r²SCAN+rVV10 predicts that the band of the skeletal bend at Hf bonded to Ge and three N (mixed with the skeletal bend at N bonded to two C and Hf; torsion of CH3 bonded to N; one mode per cell) at the reacting site after the step Ge-H* + Hf(NMe2)4 → Ge-Hf(NMe2)3* + HNMe2 on H/Ge(111) at 1 ML coverage (one H atop each surface Ge) (1.2 nm² cell) (remark: the product may have lower forms) has a share of the named motion in the band of 36 %.
RPBE//rev-vdW-DF2 predicts that the reaction Rh(hfac)(CO)2* → Rh(hfac)(CO)* + CO* on Rh(111) precovered with 7.6 O per nm² (1.57 nm² cell, hfac: hexafluoroacetylacetonate) (remark: the layer has a lower arrangement that the search missed; the layer rearranges into a higher form than its reference, and a lower one may exist; the search may have missed a lower arrangement of the layer) has an energy of the transition state relative to the gas-phase reactant of 1.01 eV and an energy of the transition state less that on the clean surface, both relative to the gas of 1.15 eV.
r²SCAN+rVV10 gives a C atom (bonded to 3 H and O) of intact adsorbed SiMe3(OMe) on clean monoclinic HfO2(-111) surface (coverage 0.76 per nm²) a bond length C-H of 1.09 Å, a bond length C-O of 1.45 Å and a height above the adsorbate-free surface's top heavy atom of 1.8 Å.
PBEsol predicts that the planar-constrained layered hexagonal phase of Al0.75Sc0.25N with 8.33% of the cations replaced by Be and 8.33% of the anions by O (stress-free, one quasi-random Al32Sc12Be4N44O4 cell) (remark: not checked against measurements) has a lattice constant a of 3.358 Å and a lattice constant c of 4.288 Å.